the gas-phase ligand exchange Pt(CH3)2(cod) + SiH3N(CH3)2 → Pt(N(CH3)2)(CH3)(cod) + SiH3CH3 (cod: 1,5-cyclooctadiene) was studied in transition-state theory with Eckart tunneling on ωB97M-V//ωB97X-D3(BJ) (remark: not checked against measurements), where its log10 of the rate constant in cm³ molecule⁻¹ s⁻¹ (100 °C, high-pressure limit) equals -39.1, its log10 of the rate constant in cm³ molecule⁻¹ s⁻¹ (200 °C, high-pressure limit) equals -34.6, its log10 of the rate constant in cm³ molecule⁻¹ s⁻¹ (300 °C, high-pressure limit) equals -31.6 and its log10 of the rate constant in cm³ molecule⁻¹ s⁻¹ (400 °C, high-pressure limit) equals -29.5.